DFT results

DyHf4O2N4 [Cmcm] / DFT-r2SCAN / mass density: 11.89 g/cm³ / energy relative to the most stable decomposition products: 302 meV/atom / total density of states (TDOS) at EF: 0.26 per eV per atom
BiScTe3 (bismuth scandium telluride) [P2/m] / DFT-HSE06 / calculated minimum direct band gap: 1.24 eV / calculated energy gap including spin-orbit interaction: 0.52 eV
Ca-Au compound Ca2Au17 [R-3m] / r2SCAN+rVV10 / mass density: 15.56 g/cm³ / energy relative to the most stable decomposition products: 32 meV/atom / cohesive energy: 3.88 eV atom⁻¹ / total density of states (TDOS) at EF: 0.23 per eV per atom
TaV3C [Pnma] / DFT-PBEsol / compression modulus: 251 GPa
HfTi2N2 (hafnium titanium nitride) [Immm] / r2SCAN+rVV10 / magnetic moment per atom: 0.00 μB/atom
LuB12 (lutetium boride) [Fm-3m] / DFT-r2SCAN / heat of formation: -0.26 eV atom⁻¹
Bi(TeO3)I [P2_1/c] / DFT-HSE06 / calculated bandgap: 3.32 eV
SmFeCo [Imma] / DFT-r2SCAN (remark: 44% if the elements aren't told apart) / proportion of the equilibrium particle surface occupied by the dominant facet type: 29 %